adsorbed AlF on the (0001) surface of ruthenium (1.02 nm² surface supercell) was studied in RPBE//rev-vdW-DF2 (remark: not checked against measurements; lies above a mixture of thinner and denser layers in rev-vdW-DF2), where its mean adsorption energy (per adsorbate, negative for favorable adsorption) at a surface density of 3.9 nm⁻² equals -2.74 eV, its mean adsorption energy (per adsorbate, negative for favorable adsorption) at a surface density of 5.9 nm⁻² equals -2.74 eV and its mean adsorption energy (per adsorbate, negative for favorable adsorption) at a surface density of 9.8 nm⁻² equals -2.71 eV.

Within RPBE//rev-vdW-DF2, AlCl* on Al-terminated θ-CuAl2(001) (1.46 nm² surface supercell) (remark: not checked against measurements; lies above a mixture of thinner and denser layers in rev-vdW-DF2) is found to have a mean adsorption energy (per adsorbate, negative for favorable adsorption) at a surface density of 5.5 nm⁻² of -1.46 eV and a mean adsorption energy (per adsorbate, negative for favorable adsorption) at a surface density of 6.8 nm⁻² of -1.45 eV.

adsorbed CH3 on the (211) surface of rhodium (1.07 nm² surface supercell) was studied in rev-vdW-DF2 (remark: the surface itself rearranges; at best metastable in rev-vdW-DF2), where its mean adsorption energy (per adsorbate, negative for favorable adsorption) at a surface density of 14.1 nm⁻² equals -1.38 eV.

Within RPBE//rev-vdW-DF2, CO overlayer on CsCl-structured RuSi(110) with both Ru and Si exposed (0.97 nm² surface supercell) (remark: not checked against measurements) is found to have a mean adsorption energy (per adsorbate, negative for favorable adsorption) at a surface density of 12.3 nm⁻² of -0.48 eV.

the NH3* adlayer on hexagonal MoSi2(10-11) (Si termination) (1.07 nm² surface supercell) was studied in rev-vdW-DF2 (remark: not checked against measurements), where its mean adsorption energy (per adsorbate, negative for favorable adsorption) at a surface density of 0.9 nm⁻² equals -0.95 eV.

an adlayer of chd on Al-terminated RuAl(100) (1.61 nm² cell, chd: 1,3-cyclohexadiene) was studied in optB88-vdW//rev-vdW-DF2 (remark: not checked against measurements), where its mean adsorption energy (per adsorbate, negative for favorable adsorption) at a surface density of 0.6 nm⁻² equals -1.82 eV, its mean adsorption energy (per adsorbate, negative for favorable adsorption) at a surface density of 1.2 nm⁻² equals -1.87 eV, its mean adsorption energy (per adsorbate, negative for favorable adsorption) at a surface density of 1.9 nm⁻² equals -1.87 eV and its mean adsorption energy (per adsorbate, negative for favorable adsorption) at a surface density of 2.5 nm⁻² equals -1.89 eV.

the NO adlayer on the Si/Ti-terminated C54-TiSi2(131) surface (a < b < c) (1.11 nm² surface supercell) was studied in RPBE//rev-vdW-DF2 (remark: not checked against measurements), where its mean adsorption energy (per adsorbate, negative for favorable adsorption) at a surface density of 0.9 nm⁻² equals -2.93 eV, its mean adsorption energy (per adsorbate, negative for favorable adsorption) at a surface density of 3.6 nm⁻² equals -2.52 eV, its mean adsorption energy (per adsorbate, negative for favorable adsorption) at a surface density of 5.4 nm⁻² equals -2.15 eV and its mean adsorption energy (per adsorbate, negative for favorable adsorption) at a surface density of 10.9 nm⁻² equals -1.42 eV.

adsorbed N(CH3)3 on the (111) surface of platinum (1.29 nm² surface supercell) was studied in r2SCAN+rVV10//rev-vdW-DF2, where its mean adsorption energy (per adsorbate, negative for favorable adsorption) at a surface density of 0.8 nm⁻² equals -1.71 eV, its mean adsorption energy (per adsorbate, negative for favorable adsorption) at a surface density of 1.6 nm⁻² equals -1.55 eV, its mean adsorption energy (per adsorbate, negative for favorable adsorption) at a surface density of 2.3 nm⁻² equals -1.43 eV and its mean adsorption energy (per adsorbate, negative for favorable adsorption) at a surface density of 3.1 nm⁻² equals -1.20 eV.

NH3 adsorbed on Si/Ti-terminated Ti5Si3(0001) (1.44 nm² surface supercell) was studied in optB88-vdW//rev-vdW-DF2 (remark: not checked against measurements; the program warned about an electronic state), where its mean adsorption energy (per adsorbate, negative for favorable adsorption) at a surface density of 0.7 nm⁻² equals -1.26 eV, its mean adsorption energy (per adsorbate, negative for favorable adsorption) at a surface density of 2.8 nm⁻² equals -1.11 eV and its mean adsorption energy (per adsorbate, negative for favorable adsorption) at a surface density of 4.2 nm⁻² equals -1.03 eV.

Within rev-vdW-DF2, AlCl adsorbed on Al/Ir-terminated IrAl(110) (1.02 nm² surface supercell) (remark: not checked against measurements; the surface itself rearranges) is found to have a mean adsorption energy (per adsorbate, negative for favorable adsorption) at a surface density of 9.8 nm⁻² of -2.70 eV.

Within rev-vdW-DF2, CH3 adsorbed on Hf/N-terminated HfN(100) (1.03 nm² surface supercell) (remark: not checked against measurements) is found to have a mean adsorption energy (per adsorbate, negative for favorable adsorption) at a surface density of 1.0 nm⁻² of -2.48 eV, a mean adsorption energy (per adsorbate, negative for favorable adsorption) at a surface density of 2.9 nm⁻² of -2.48 eV, a mean adsorption energy (per adsorbate, negative for favorable adsorption) at a surface density of 4.9 nm⁻² of -2.48 eV, a mean adsorption energy (per adsorbate, negative for favorable adsorption) at a surface density of 5.8 nm⁻² of -2.42 eV, a mean adsorption energy (per adsorbate, negative for favorable adsorption) at a surface density of 7.8 nm⁻² of -2.31 eV and a mean adsorption energy (per adsorbate, negative for favorable adsorption) at a surface density of 8.8 nm⁻² of -2.24 eV.

Within RPBE//rev-vdW-DF2, the NO overlayer on NiSi(010) (mixed Ni/Si termination, b < a < c) (1.16 nm² surface supercell) (remark: not checked against measurements; at best metastable in rev-vdW-DF2) is found to have a mean adsorption energy (per adsorbate, negative for favorable adsorption) at a surface density of 13.9 nm⁻² of -0.74 eV.